Calculated properties

monoclinic hafnium oxide (P21/c), Fe_Hf, charge -2, 4 unpaired electrons, no free-carrier scattering, averaged over directions / r2SCAN + T-matrix and Boltzmann transport (remark: this method missed its lab check on dopants that give free carriers; the defect's scattering is probably a little low; leaves out scattering by the defect's spin or reorientation; the host's anharmonic force constants fit less well than usual) / phononic thermal conductivity at 300 K with 1 × 10¹⁷ defects per cubic centimeter: 13.0 W/mK / phonon heat conductivity for 1 × 10¹⁸ defects per cubic centimetre at 300 K: 13.0 W/mK / lattice thermal conductivity at 300 K for a defect concentration of 1 × 10¹⁹ cm⁻³: 12.8 W/mK / phonon thermal conductivity at 300 K and a defect density of 1 × 10²⁰ cm⁻³: 11.2 W/mK / lattice thermal conductivity at 300 K for a defect concentration of 1 × 10²¹ cm⁻³: 6.38 W/mK
indium nitride (InN), Ti_In, charge +1, no free-carrier scattering, 1e20 defects/cm³, averaged over directions / r2SCAN + T-matrix and Boltzmann transport (remark: this method missed its lab check on dopants that give free carriers) / κL (300 K, defect mass perturbation only): 77.4 W/mK
wurtzite ZnO (P63mc), Cr on Zn's site, charge +2, 2 unpaired electrons, no free-carrier scattering, 1e20 defects/cm³ / PBEsol (partly with r2SCAN force constants) + T-matrix and Boltzmann transport (remark: the same calculation in r2SCAN missed its lab check on dopants that give free carriers; the defect's scattering is probably a little low; leaves out scattering by the defect's spin or reorientation) / κL (⊥ c, 300 K): 34.8 W/mK / κL ∥ c at 300 K: 37.0 W/mK
wurtzite GaN (P63mc), interstitial As, charge +3, no free-carrier scattering, 1e20 defects/cm³, averaged over directions / r2SCAN + T-matrix and Boltzmann transport (remark: this method missed its lab check on dopants that give free carriers; the defect's scattering is probably a little low) / phonon thermal conductivity at 300 K including only the defect's force-constant perturbation and not its mass: 65.5 W/mK
wurtzite AlN (P63mc), interstitial Cr, charge +3, 3 unpaired electrons, no free-carrier scattering, 1e20 defects/cm³ / r2SCAN + T-matrix and Boltzmann transport (remark: this method missed its lab check on dopants that give free carriers; the defect's scattering is probably a little low; leaves out scattering by the defect's spin or reorientation) / κL (⊥ c, 300 K): 150 W/mK / κL ∥ c at 300 K: 127 W/mK
carbon (C) (Fd-3m), Ti_C, charge -1, 1 unpaired electron, no free-carrier scattering, 1e20 defects/cm³ / r2SCAN + T-matrix and Boltzmann transport (remark: this method missed its lab check on dopants that give free carriers; leaves out scattering by the defect's spin or reorientation; rough, as its electronic state depends on the k-points) / lattice thermal conductivity κL at 300 K for a boundary mean free path of 20 nm: 59.6 W/mK / lattice thermal conductivity κL at 300 K for a boundary mean free path of 100 nm: 150 W/mK / lattice thermal conductivity κL at 300 K for a boundary mean free path of 1000 nm: 261 W/mK
3C-silicon carbide, Mg_C, charge +1, 1 unpaired electron, Mg relaxed off the site, like an interstitial beside a vacancy, no free-carrier scattering, 1e20 defects/cm³ / HSE06 (partly with r2SCAN force constants) + T-matrix and Boltzmann transport (remark: the same calculation in r2SCAN missed its lab check on dopants that give free carriers; the defect's scattering is probably a little low; leaves out scattering by the defect's spin or reorientation; may not be converged in the phonon mesh; rough, as its electronic state depends on the k-points) / κL (300 K, defect IFC perturbation only): 160 W/mK
bixbyite indium oxide, Sc_In, C2-symmetric In site, charge +2, no free-carrier scattering, 1e20 defects/cm³ / HSE06 (partly with r2SCAN force constants) + T-matrix and Boltzmann transport (remark: the same calculation in r2SCAN missed its lab check on dopants that give free carriers) / κL (300 K, defect mass perturbation only): 12.4 W/mK